* A-type La2O3, N_O-V_La associate, charge +1, at a 4-fold site of O, C1 symmetry, local vibrational mode: the highest of 3: HSE06 at r2SCAN's lattice (remark: its lab check passed, but had no case like this) harmonic wavenumber 1121 cm-1
* distorted cubic TaN(100) without adsorbates, Zr atom (bonded to 3 N and 5 C, and to N of the surface) of intact adsorbed ZrCp(NMe2)3, coverage = 0.65/nm2: r2SCAN on r2SCAN+rVV10 geometries (remark: the thin slab distorts; the surface is metastable, as it has a lower form) Bader charge of Zr (ground state) 2.20 e, Bader charge of Zr (with the core hole, counting its charge) 1.81 e, adsorbate's gain of Bader electrons with the core hole (which overstates the charge transfer) 1.22
* 4H-SiC [P63mc], F_C-Sc_Si associate, 4H phase, charge state 0, on the C site coordinated by 4 Si at 1.89 Å and the Si site coordinated by 4 C at 1.89 to 1.90 Å: r2SCAN (remark: such values missed their lab check; the frozen core may make Si's shifts 10 to 20% too large) initial-state Si 2p binding-energy shift from the perfect crystal (one atom 2.5 Å from the defect's centre, the lower in value of 2 sorts there) 0.15 eV, initial-state Si 2p binding-energy shift from the perfect crystal (one atom 2.5 Å from the defect's centre, the higher in value of 2 sorts there) 0.79 eV, initial-state Si 2p binding-energy shift from the perfect crystal (one atom 2.6 Å from the defect's centre) 0.16 eV, initial-state Si 2p binding-energy shift from the perfect crystal (mean over 2 atoms 3.3 Å from the defect's centre) -0.11 eV, initial-state Si 2p binding-energy shift from the perfect crystal (one atom 3.5 Å from the defect's centre) -0.15 eV
* hydroxylated bixbyite Y2O3(111), with 3.1 bridging OH per nm², after adsorbing 3.1 HCl per nm², 1.94 nm² cell: r2SCAN+rVV10 (remark: a rebuilt layer, which a real surface needn't reach; from a provisional projection) mean ICOHP of the intact back bonds to O before the modification (surface Y bonded to 1 Cl of the added atoms) -3.58 eV, mean ICOHP of the intact back bonds to O after the modification (surface Y bonded to 1 Cl of the added atoms) -3.23 eV
* amorphous oxide with a metal composition of In:Ga:Zn = 1:2:1, O atom (of a hydroxyl; neighbours Ga at 1.99 Å (which has 5 O), Zn at 2.25 Å (4 O), In at 2.28 Å (6 O); H at 1.003 Å; 1.0 Å from the defect) at interstitial H (charge +1; as a hydroxyl; nearest metals Zn at 2.3 Å, In at 2.4 Å, Ga at 2.6 Å, In at 2.6 Å and Ga at 2.8 Å): r2SCAN with a full core hole (remark: such values missed their lab check; a learned potential made the glass) shift of the onset of the O K-edge absorption (relative to the same atom without the defect) 1.50 eV, shift of the centroid of the O K-edge absorption (relative to the same atom without the defect) 0.87 eV
* o-HfO2 [Pca21], Sr_Hf-Ta_Hf associate, charge 0, spin 1/2, about C1 symmetry, nucleus: Sr with 8 O at 2.31 to 3.05 Å, part of the defect, 2.32 Å from the atom with the most spin: PBEsol on HSE06 geometries (remark: this charge is never the stable one; the electron may be partly the host's own) net spin on the atom (in its Voronoi cell) 0.021 electrons
* gaseous Ni(allyl)(hfac)⁺, rearranged, cation of: (allyl)(hexafluoroacetylacetonato)nickel: ωB97M-V//ωB97X-D3(BJ) ground-state spin multiplicity 2
* amorphous oxide with a metal composition of In:Ga:Zn = 3:1:1, In atom (bonded to 6 O; 3.75 Å from the defect) at interstitial H (charge -1; as H on metal; nearest metals Zn at 1.9 Å, In at 1.9 Å, In at 2.1 Å, In at 3.1 Å and In at 3.2 Å): HSE06 on r2SCAN geometries (remark: such values missed their lab check, which had only other elements; a learned potential made the glass; usually not the lowest form at this charge; includes a lasting rearrangement of the glass) quadrupole coupling C_Q of ¹¹⁵In 243 MHz
* amorphous InGaZnO4 with a surface OH density of 6.9 nm⁻², band of the O-H stretch of OH bonded to Ga (one mode per cell) at the reacting site after the step O-H* + AlMe3 → O-AlMe2* + CH4, lateral cell size 1.2 nm²: r2SCAN+rVV10 (remark: such values missed their lab check in r2SCAN+rVV10; one small patch, and a learned potential made the glass; the product may have lower forms) harmonic wavenumber 3800 cm-1, anharmonic wavenumber (Morse estimate) 3614 cm-1, harmonic wavenumber with D in place of H 2767 cm-1
* CaF2(111) surface, ligand transfer F* + Sn(acac)2 → acac* + SnF(acac), which hands acac to a top Ca atom (originally bonded to 7 F), lateral cell area of 1.52 nm²: r2SCAN+rVV10 O-Ca distance at the transition state (a bond that the reaction forms) 2.31 Å, Sn-F distance at the transition state (a bond that the reaction forms) 2.07 Å, Sn-O distance at the transition state (a bond that the reaction breaks, shorter of two) 3.32 Å, Sn-O distance at the transition state (a bond that the reaction breaks, longer of two) 3.48 Å, F-Ca distance at the transition state (a bond that the reaction breaks, shortest of 3) 2.27 Å, F-Ca distance at the transition state (a bond that the reaction breaks, longest of 3) 3.50 Å
* HfN [Fm-3m], Sb migration by the vacancy mechanism, on N's site, paired with a vacancy of N: optB86b-vdW on r2SCAN geometries (remark: not checked against measurements) solute-vacancy binding energy (positive if they attract) 0.36 eV
* elementary step MoOCl4* → MoCl4* + O* on the Si termination of tetragonal MoSi2(112) at 19.4 nm⁻² Mo precoverage, simulation cell of 1.24 nm² in the surface plane: r2SCAN+rVV10//rev-vdW-DF2 (remark: the same calculation in rev-vdW-DF2 missed its lab check on clean surfaces' barriers; the barrier may be far too high, as the path may not begin at the reactant's lowest pose) energy of the transition state relative to the gas-phase reactant -7.83 eV
* sinoite (Si2N2O), Mn_Si, charge -2, spin 5/2, about C1 symmetry, nucleus: Si with 1 O at 1.64 Å and 3 N at 1.64 to 1.75 Å, 3.0 Å from the atom with the most spin: DD-PBE0 on HSE06 geometries (remark: the isotropic part lacks core polarization) isotropic ²⁹Si hyperfine coupling a -3.47 MHz, axial ²⁹Si hyperfine coupling b (A∥ = a + 2b) -0.54 MHz
* O incorporated interstitially just under the mixed Si–Ti termination of TiSi(210), axes b < c < a, the most weakly bound atom of an adsorbed layer of 5.1 O atoms/nm² (5 per cell), with the others left on the surface, most stable site 2.15 to 4.3 Å deep: BEEF-vdW on rescaled rev-vdW-DF2 geometries (remark: the same calculation in rev-vdW-DF2 missed its lab check on pure metals) energy relative to O on the surface 2.09 eV
* amorphous In-Ga oxide (In:Ga = 1:2), O atom (bonded to 2 In and 1 Ga; 2.30 Å from the defect) at interstitial H (charge +1; as a hydroxyl; nearest metals Ga at 2.4 Å, In at 2.6 Å, Ga at 3.1 Å, Ga at 3.2 Å and In at 3.2 Å): r2SCAN (remark: not checked against measurements; a learned potential made the glass; includes a lasting rearrangement of the glass; without the cell's charged background, about 0.2 eV higher per unit of positive charge; with the core hole its sign may differ) initial-state O 1s binding-energy shift (relative to its element's mean in the defect-free film) 0.30 eV, initial-state O 1s binding-energy shift (relative to the same atom without the defect) 0.13 eV
* H diffusion along the coincidence interface of Mo(110) with Si-terminated 3C-SiC(111), surface cell ratio 6:5, misorientation 19.5°, ε1 = 2.3% and ε2 = 0.2% in SiC: PBEsol (remark: the same calculation in r2SCAN missed its lab check; an idealized interface) migration barrier of the interstitial H (along [-111]) 0.51 eV, migration barrier of the interstitial H (along [1-12]) 0.51 eV